r2SCAN meta-GGA gives O-site C with added F close to the a-Al<sub>2</sub>O<sub>3</sub>/a-InGaZnO<sub>4</sub> interface (2.8 Å into the amorphous InGaZnO4 from interface 1) (remark: one site in one model; one charge is only metastable; includes a wider rearrangement of the stack; an unsure charge correction; the same calculation in HSE06 missed its lab check) a trap energy E<sub>T</sub> − E<sub>V</sub> for the +5/+4 transition, with respect to the a-InGaZnO<sub>4</sub> valence band of 2.76 eV.